Computed values

At the r2SCAN+rVV10 level, AlZr$_{3}$N$_{2}$(10$\bar{1}$2) in P6$_{3}$/mmc shows a γ$_{surf}$ of 2.04 J/m^2.

At the r2SCAN+rVV10 level, Hg$_{2}$CdTe$_{2}$Se(310) in Cmc2$_{1}$ shows a γ$_{surf}$ of 0.27 J/m^2.

According to r2SCAN+U, Ni$_{2}$SiO$_{4}$ spinel(100) (another termination) (remark: may be polar) has a γ$_{surf}$ of 2.41 J/m^2.

According to r2SCAN+rVV10, (XeF$_{2}$)$_{8}$(PF$_{5}$)(IF$_{5}$)$_{7}$(103) in I4 (remark: perhaps lowered by a distortion) has a γ$_{surf}$ of 0.15 J/m^2.

At the r2SCAN level, AgCu$_{2}$SbSe$_{4}$(110) in I$\bar{4}$2m shows a γ$_{surf}$ of 0.30 J/m^2.

At the r2SCAN level, Pd$_{4}$Cu$_{3}$(201) in C2/m shows a γ$_{surf}$ of 1.60 J/m^2.

At the r2SCAN level, ThNi$_{2}$Sn$_{2}$(113) in P4/nmm (treated as non-magnetic) shows a γ$_{surf}$ of 1.33 J/m^2.

At the PBEsol level, the (111) surface of Hf4NiGe4 in Pnma (no spin) shows a γ$_{surf}$ of 1.68 J/m^2.

According to r2SCAN, the (201) surface of CaAu3Sn2 in C2/m has a γ$_{surf}$ of 0.61 J/m^2.

According to r2SCAN, the (103) surface of Ac2BiO2 in I4/mmm has a γ$_{surf}$ of 0.68 J/m^2.

According to r2SCAN+rVV10, CsPI$_{3}$(111) in P2$_{1}$/c has a γ$_{surf}$ of 0.18 J/m^2.

According to r2SCAN, MgCu$_{2}$(111) in Fd$\bar{3}$m has a γ$_{surf}$ of 1.41 J/m^2.

At the r2SCAN level, ScZr$_{5}$N$_{6}$(10$\bar{1}$) in C2/m shows a γ$_{surf}$ of 1.59 J/m^2.

At the r2SCAN level, HfMoNi$_{6}$(211) in Pmm2 (treated as non-magnetic) shows a γ$_{surf}$ of 2.53 J/m^2.

According to r2SCAN+rVV10, cubic TlI(100) has a γ$_{surf}$ of 0.30 J/m^2.

At the r2SCAN level, Sr$_{16}$InRh$_{7}$Ta$_{8}$O$_{48}$(101) in I4/m (remark: may be polar) shows a γ$_{surf}$ of 1.69 J/m^2.

At the r2SCAN level, the (001) surface of Ge3Si13 in P1 (remark: may be polar) shows a γ$_{surf}$ of 1.53 J/m^2.

According to r2SCAN, BaO$_{3}$(031) in Aea2 (remark: may be polar) has a γ$_{surf}$ of 0.69 J/m^2.

According to r2SCAN, antiperovskite Ca$_{3}$GeN(221) has a γ$_{surf}$ of 0.87 J/m^2.

According to r2SCAN, Dy$_{2}$Cu$_{12}$Ga$_{5}$(11$\bar{2}$0) in R$\bar{3}$m has a γ$_{surf}$ of 1.33 J/m^2.

According to r2SCAN, SnGe$_{2}$Si(102) in I$\bar{4}$2d has a γ$_{surf}$ of 1.08 J/m^2.

According to r2SCAN, the (010) surface of Bi5Fe2O12 in C2/m has a γ$_{surf}$ of 0.34 J/m^2.

At the r2SCAN level, the (102) surface of Ni4FeS4 in I-42m shows a γ$_{surf}$ of 0.60 J/m^2.

At the r2SCAN+rVV10 level, the (170) surface of Hg2InBr in Cmcm shows a γ$_{surf}$ of 0.39 J/m^2.

According to r2SCAN+U, ZnMnSiO$_{4}$(10$\bar{1}$1) in R$\bar{3}$ has a γ$_{surf}$ of 1.23 J/m^2.

At the r2SCAN level, Ti$_{4}$TaV(101) in C2/m shows a γ$_{surf}$ of 1.96 J/m^2.

At the r2SCAN level, a (100) slab of YAP (YAlO$_{3}$) shows a γ$_{surf}$ of 1.68 J/m^2.

According to r2SCAN+rVV10, the (110) surface of Ag2GaBS4 in I-4 has a γ$_{surf}$ of 0.88 J/m^2.

According to r2SCAN, aluminate sodalite Ca$_{4}$Al$_{6}$O$_{12}$Te(100) has a γ$_{surf}$ of 1.66 J/m^2.

At the r2SCAN+rVV10 level, the (51-2) surface of AgMgGaTe3 in Cm shows a γ$_{surf}$ of 0.41 J/m^2.

According to r2SCAN, half-Heusler HfNiSn(100) in F$\bar{4}$3m (treated as non-magnetic) has a γ$_{surf}$ of 2.08 J/m^2.

At the r2SCAN level, HfCrSi(013) in Pnma shows a γ$_{surf}$ of 2.26 J/m^2.